Computed values

At the HSE06 level, the complex formed by a nitrogen atom occupying an oxygen lattice site and a scandium atom occupying a zirconium lattice site (NO–ScZr) in monoclinic zirconia (charge +1, spin 1/2, on the O site with 3 Zr at a mean 2.09 Å, about C1 symmetry, nucleus: Zr with 7 O at 2.04 to 2.29 Å, 3.11 Å from the atom with the most spin) shows a quadrupole coupling eQVzz/h of ⁹¹Zr of -36.1 MHz, a field-gradient asymmetry η of 0.83, a net spin on the atom (in its Voronoi cell) of 0.011 electrons, a net s spin on the atom (in its PAW sphere) of 0.003 electrons, a net p spin on the atom (in its PAW sphere) of 0.001 electrons and a net d spin on the atom (in its PAW sphere) of 0.007 electrons.